Calculated properties

1. interstitial C at the asymmetric 61.9° grain boundary (1 -5 5)/(-7 -1 1) (Σ17) in fluorite CoSi2, site ranked 2 of 107 from the most stable by a learned potential, 0.99 solute atoms per nm²: r²SCAN + Landauer transport (remark: this method missed its lab check on pure metals' clean boundaries; may depend on the cell's size; may not be converged) specific resistance added to the clean boundary's -0.26 fΩ m², specific resistance 2.70 fΩ m², mean electron reflection probability (incident from the (1 -5 5) grain) 68.4 %, mean electron reflection probability (incident from the (-7 -1 1) grain) 68.1 %, Landauer conductance per area 0.2526 ×10¹⁵ S/m²
2. Si at the Σ9 (221)[1-10] symmetric tilt boundary in face-centred cubic Cu, solute in place of Cu, solute density per area 1.3 nm⁻²: r²SCAN + Landauer transport (remark: this method missed its lab check on pure metals' clean boundaries; may not be converged) specific resistance added to the clean boundary's 0.014 fΩ m², specific resistance 0.264 fΩ m², mean electron reflection probability 23.1 %, Landauer conductance per area 0.8765 ×10¹⁵ S/m²